DFT results

## ThCr2Si2-type Co2SrSi2
BEEF-vdW results
formation energy: -0.48 eV per atom

## PdNi3O4 (Fmmm, no. 69)
r2SCAN results
density of states within about 0.4 eV of the Fermi level: 0.368 states/eV per atom
shear modulus (Hill average): 54.53 GPa
Young's modulus (Hill average): 150.3 GPa
highest zone-centre vibration of the computed cell: 673.6 cm⁻¹
energy of mixing from PdO and NiO in the P42/mmc structure: 11.50 meV/atom
Poisson's ratio (Hill average): 0.378

## ordered Mg0.5Cd1.5Pd (P6/mmm, no. 191), constrained to the MgPd2Zn3 lattice
r2SCAN results
lowest optical phonon at the zone centre (negative if imaginary): -108.1 cm⁻¹

## MoPdGeSi (Pmn21)
PBEsol results
formation energy: -0.27 eV per atom

## Sn4HgCd3S4 (Cm, no. 8)
PBEsol results
remark: doubtful: the cells may differ in a second way, such as a distortion that only some of them made, so their differences needn't come from the stated change
volume: 24.2 Å³ per atom

## MoRh2 (Cmcm)
HSE06 results
computed band gap: 0.00 eV
observed: MoRh2 (ε, hexagonal, P63/mmc): band gap = 0 eV (a metal, no gap)

## GaCu4Lu (Cmmm, no. 65)
PBEsol results
lowest optical phonon at the zone centre (negative if imaginary): 69.29 cm⁻¹
electron-phonon coupling constant λ: 0.344
electrons' mean free path at 300 K: 9.733 nm

## C6Br4O6Ru2 (C2/m), at 2 GPa
HSE06+D3(BJ) results
volume: 17.3 Å³ per atom

## In2AlGaPAs3 (Cm)
PBEsol results
computed smallest direct gap: 0.482 eV

## CoTiSi (P-62m, no. 189)
HLE17 results
remark: doubtful: the average over energy may be far from the value at the Fermi level itself, and can even change the other way
density of states within about 0.2 eV of the Fermi level: 0.781 states/eV per atom

## Sn2Pb2MgSe5 (Imm2, no. 44)
r2SCAN results
formation energy: -0.69 eV per atom

## Ca2PH (P-3m1, no. 164)
PET-MAD-S 1.6 (machine-learned potential) results
volume: 23.7 Å³ per atom

## Al7P4Sb3 (R3m)
BEEF-vdW results
volume: 24.7 Å³ per atom

## cubic Laves phase Cr2Nb, uniaxially strained by +2.4% along [110], zero transverse strain
SCAN results
density of states within about 0.2 eV of the Fermi level: 1.065 states/eV per atom

## Pb3S2Se (Immm, no. 71)
PBEsol results
lowest optical phonon at the zone centre (negative if imaginary): 31.85 cm⁻¹
mean lattice thermal conductivity at 300 K: 1.323 W/(m K)
mean lattice thermal conductivity at 300 K with a single isotope of each element: 1.326 W/(m K)

## CuPd2Ca2 (Immm, no. 71)
PBEsol results
lowest optical phonon at the zone centre (negative if imaginary): 83.70 cm⁻¹
electron-phonon coupling constant λ: 0.147
electrons' mean free path at 300 K: 22.18 nm

## ordered Mg0.5Zn0.5O (P-4m2, no. 115), uniaxially strained by +2% along [001], zero transverse strain
HSE06 results
computed band gap: 3.59 eV
observed: Mg0.5Zn0.5O (alloy): band gap = 4.5 eV (film, metastable solid solution)

## CdBeSeTe (Pmm2, no. 25), (100) in-plane biaxial strain of +1%
HISS results
computed smallest direct gap: 2.043 eV
energy relative to the unstrained cell: 1.875 meV/atom
mean in-plane stress, positive in tension: 1.179 GPa

## AlCoSi (P21/m, no. 11)
MACE-MPA-0 (machine-learned potential) results
remark: without LO-TO splitting
highest zone-center phonon frequency: 408 cm⁻¹

## Ni4ZrMg (F-43m, no. 216)
r2SCAN results
density: 7.390 g/cm³
mean distance to the nearest neighbour: 2.533 Å
lattice constant a: 6.803 Å
mean distance from the Zr site to its 16 nearest neighbours: 2.853 Å

## InNi6Sb (P-6m2, no. 187)
MACE-MPA-0 (machine-learned potential) results
bulk modulus: 159 GPa

## ZrYB4 (P6/mmm, no. 191)
PBEsol results
density of states within about 0.2 eV of the Fermi level: 0.236 states/eV per atom
shear modulus (Hill average): 202.2 GPa
Young's modulus (Hill average): 458.1 GPa
elastic constant C11: 489.4 GPa
elastic constant C12: 45.80 GPa
elastic constant C13: 102.6 GPa

## CsCl-type PdMn, (110) in-plane biaxial strain of -1%
LDA results
remark: not the ground state
density of states within about 0.2 eV of the Fermi level: 0.698 states/eV per atom
spin polarisation near the Fermi level: -58.89 %
largest spin moment on one atom: 3.664 μB
energy relative to the unstrained cell: 2.530 meV/atom
mean in-plane stress, positive in tension: -2.994 GPa
observed: unstrained PdMn (P4/mmm): ordered moment = 4.4 μB (for Mn, neutron diffraction)

## boron antimonide (P63mc, no. 186)
r2SCAN results
remark: doubtful
mean electronic relative permittivity: 10.54
long-wavelength refractive index (mean over directions): 3.247